DFT results

## WGeV [I4mm]
SevenNet-l3i5 (machine-learned potential) results
lowest zone-center optical phonon frequency (negative if imaginary): 120.7 cm-1

## Al6 As3 N2 Sb1 [P3m1]
PET-MAD-S 1.6 (machine-learned potential) results
lowest zone-center optical phonon frequency (negative if imaginary): 44.77 cm-1